{"compound": "NaSrZnF6", "space_group": "P312, no. 149", "method": "r2SCAN meta-GGA", "volume [Å³/atom]": 14.7}